NiAl7 (I4/mmm), +3.6% biaxial strain in the (001) plane, other dimensions held by MEAM (force field) → ΔE vs. the undeformed cell 23.43 meV/atom, average in-plane stress (tensile positive) 6.311 GPa
cubic perovskite cesium strontium fluoride by r2SCAN0 → theoretical electronic band gap 9.7 eV
Ti3Mo3Al4 (Amm2), +1.12% shear strain between [001] and [100] by r2SCAN → theoretical electronic band gap 0.0 eV
Bi1 Sb3 Te6, 2D sheet, biaxial strain ε_∥ = +0.5% by HSE06 → E_vac − E_CBM 4.2 eV
cubic C1 N3 V4 (No. 221) by TPSS → mean atomic volume 9 Å³/atom
cubic As1 Cu1 Zn1 (No. 216), biaxially strained by +2% in the (001) plane by PBE+D3(BJ) → mean density of states in a window of roughly ±0.2 eV centred on E_F 0.118 states/eV per atom
monoclinic C1 Ge7 (No. 12) by GFN1-xTB (tight binding) → polycrystalline shear wave velocity 2.706 km/s, θ_D^el 325.1 K
orthorhombic Ni1 Pd1 Sn2 (No. 26) by PBE → E_f -0.3 eV/atom
trigonal Ag2 Au1 Sn1 (No. 156), biaxially strained by +0.5% in the (0001) plane by PBEsol (remark: doubtful) → mean density of states in a window of roughly ±0.2 eV centred on E_F 0.309 states/eV per atom
trigonal As5 Ga1 In5 N1 (No. 156) by optB88-vdW → theoretical electronic band gap 0.0 eV
HfSnS2Se2, sheet by r2SCAN (remark: doubtful) → work function Φ 6.3 eV
hexagonal C2 Si1 Ti1 (No. 186) by PBE → hole effective mass m_h* harmonically averaged over directions 1.716 m₀
trigonal Mo1 S1 Se1 (No. 156) by LDA → mean atomic volume 18 Å³/atom
hexagonal GaP (gallium(III) phosphide) (No. 194), at a pressure of 1.5 GPa by rev-vdW-DF2 → mean density of states in a window of roughly ±0.2 eV centred on E_F 0.075 states/eV per atom
orthorhombic Cd1 Mg1 S1 Se1 (No. 25) by PBEsol → mean atomic volume 25 Å³/atom
trigonal B2 In1 N2 P1 (No. 156) by MACE-MPA-0 (machine-learned potential) (remark: doubtful: it relaxed to a cell whose proportions differ from the given one's by over 8%) → mean atomic volume 11 Å³/atom